{"compound": "Gd3CuSiS7", "space_group": "P6_3, hexagonal", "system": "(11-20) slab, Gd-terminated, with GdS beneath", "method": "r2SCAN", "outer atoms move out from slab middle (Gd) [Å]": -0.34}
{"compound": "corundum-type Mg4Ta2O9", "space_group": "P-3c1, trigonal", "system": "(10-10) slab, Mg2O2-terminated, with O beneath", "method": "r2SCAN", "outer atoms move out from slab middle (O) [Å]": 0.00, "outer atoms move out from slab middle (Mg) [Å]": -0.26}
{"compound": "NaCu(SO4)F", "space_group": "C2/c, monoclinic", "system": "(100) slab, O-terminated, with O and NaCuSF beneath", "method": "r2SCAN", "outer atoms move out from slab middle (O) [Å]": -0.01}
{"compound": "CsB3O5 (cesium triborate)", "space_group": "P2_12_12_1, orthorhombic", "system": "(011) slab, O-terminated, with CsB beneath", "method": "r2SCAN", "outer atoms move out from slab middle (O) [Å]": -0.06}